hexagonal Zr3CuAl3Ge2 [P-62m, #189]; PET-MAD-S 1.6 (machine-learned potential); arithmetic mean of the Voigt and Reuss shear moduli 57.18 GPa; E_VRH 148.9 GPa; elastic constant C11 176.0 GPa; elastic constant C12 94.33 GPa; elastic constant C13 95.62 GPa; elastic constant C33 205.8 GPa